| formula | space group | theory | optical reflectivity R at 450 nm [%] | optical reflectivity R at 550 nm [%] | optical reflectivity R at 633 nm [%] | optical reflectivity R at 650 nm [%] |
|---|---|---|---|---|---|---|
| NiPt2Te4 | C2/m | r2SCAN meta-GGA | 50 | 59 | 65 | 66 |
| CaAgZn2Ga2 | P-3m1 | r2SCAN meta-GGA | 56 | 62 | 64 | 64 |
| intermetallic MgNiZn₂ | I4/mmm | r2SCAN meta-GGA | 62 | 60 | 58 | 57 |
| magnesium hafnium antimonide (MgHfSb) | P4/nmm | r2SCAN meta-GGA | 49 | 46 | 45 | 45 |